{"formula": "orthorhombic calcium thiosilicate", "sg": "Ama2, orthorhombic", "xc": "rev-vdW-DF2", "calculated widest gap near the Fermi level [eV]": 3.113, "calculated gap between filled and empty levels [eV]": 3.113}
{"formula": "orthorhombic Sr₂ZnPAs (110)", "sg": "Cmc2₁, orthorhombic", "case": "film 8.2 angstroms in thickness", "xc": "r²SCAN", "surface energy [J/m²]": 0.89}